TiMoCu(100) slab (space group No. 129), 4.7 Å thick film; LDA; WF 4.0 eV
Sc₆SiSe₃S₂(010) slab (space group No. 12), 11.2 Å thick film; GGA-PBEsol; WF 3.1 eV
Ru2Ir (space group P-3m1), (10-10) surface, 4.7 Å film; LDA; WF 5.2 eV
TaRuCo₂(100) slab (space group No. 139), 5.5 Å thick film; r²SCAN; WF 4.6 eV
Ti4NiGaN2 (space group P-6m2), (11-20) surface, 7.4 Å film; LDA; WF 3.3 eV
ScZr₂Bi(001) slab (space group No. 63), 8.5 Å thick film; r²SCAN; WF 3.7 eV
Sc₂Ta₃C₄(001) slab (space group No. 12), 6.9 Å thick film; optB88-vdW; WF 2.7 eV
Mg₅In₄Al(101) slab (space group No. 123), 9.4 Å thick film; HSE; WF 3.8 eV
Ta₂W₃Mo₄(11-20) slab (space group No. 164), 8.9 Å thick film; SG4; WF 4.6 eV
Rh₂Pt₅(100) slab (space group No. 12), 8.6 Å thick film; r²SCAN; WF 5.0 eV
MoMnAs, (110) surface slab, ~8 Å thick, indexed on the ordered crystal's axes, outermost Mn replaced by Fe; HSE12s (remark: doubtful: this k-mesh is coarse for a metal); WF 4.4 eV
ZrAuAl2, (001) film, about 13 Å thick (on the ordered crystal's own axes), with Sn for the outermost Al; TM; WF 4.5 eV
Ti₂CrIr(110) slab (space group No. 225), 8.6 Å thick film; r²SCAN+rVV10; WF 4.6 eV
AgCuSb(001) slab (space group No. 129), 12.6 Å thick film; r²SCAN+SOC; WF 4.5 eV
Mg2YAu (space group Cmcm), (110) surface, 12.1 Å film; LDA; WF 3.9 eV
RhNi4Al5 (space group P4/mmm), (101) surface, 8.5 Å film; SG4; WF 4.2 eV
GdFe₂B₂(100) slab (space group No. 139), 5.4 Å thick film; GGA-PBEsol; WF 4.0 eV
Pd2In3, (100) film, about 11 Å thick, with Sn for the outermost In; r²SCAN; WF 4.5 eV
La₂Zn₆Ge₃(10-10) slab (space group No. 189), 13.2 Å thick film; HSE; WF 3.1 eV
RuCo₃(11-20) slab (space group No. 187), 3.8 Å thick film; r²SCAN; WF 4.4 eV
Ru₂PtGa₃, (010) surface slab, ≈13-Å-thick layer, film plane {110} in the underlying cubic frame, outermost Ru exchanged for Ir; rMS-RPBEl; WF 4.8 eV
Au3Ag8, (100) film, about 9 Å thick ({510} on the underlying cubic axes); LDA; WF 4.5 eV
Pt₅Ni₇(001) slab (space group No. 12), 11.0 Å thick film; HISS (remark: doubtful: the cells may be in different spin or electronic states, so their differences needn't come from the stated change); WF 4.8 eV
CoPt₄Zn(110) slab (space group No. 123), 5.8 Å thick film; GGA-PBEsol; WF 5.4 eV
Ni₃In(10-10) slab (space group No. 194), 13.7 Å thick film; BEEF-vdW; WF 4.6 eV
FeNiCu₂(110) slab (space group No. 99), 3.5 Å thick film; GGA-PBEsol; WF 4.8 eV
anti-post-perovskite V₃PN(110) slab, 11.7 Å thick film; vdW-DF3-opt1; WF 4.1 eV
YSc4 (space group I4/mmm), (110) surface, 7.0 Å film; HSE; WF 2.8 eV
MgY₂Se₃(110) slab (space group No. 139), 11.2 Å thick film; mBEEF; WF 2.8 eV
PdAuCuSn₂(11-20) slab (space group No. 156), 4.4 Å thick film; GGA-PBEsol (remark: doubtful); WF 4.2 eV
BaRhCu2 (space group R3m), (11-20) surface, 4.3 Å film; GGA-PBEsol; WF 3.5 eV
Mg3Ir2CuIn3 (space group P-62m), (10-10) surface, 19.8 Å film; r²SCAN+D3(BJ)-ATM; WF 4.2 eV